Computed values

| Formula | Symmetry | Case | Theory | Mean surface energy [J/m²] | Mean tensile surface stress averaged over directions [N/m] |
|---|---|---|---|---|---|
| Ta2GaC(0001) surface | R3m, No. 160 | Ga termination above Ta and C and, on the other side, Ta termination above C | r2SCAN meta-GGA | 2.56 | 1.4 |